Computed values

r²SCAN predicts that rhombohedral SrTi(BO3)2 [R-3] (at 600 kelvin) has a κ-weighted median phonon group velocity for transport along the most conductive direction of 2.6 km s⁻¹ and a median relaxation time τ of the heat carriers in the direction of maximum thermal conductivity of 1.8 ps.
r²SCAN+rVV10 gives trigonal GaSiAsSe [P3m1] (at 600 kelvin) a κ-weighted median phonon group velocity for transport along the most conductive direction of 2.2 km s⁻¹ and a median relaxation time τ of the heat carriers in the direction of maximum thermal conductivity of 21 ps.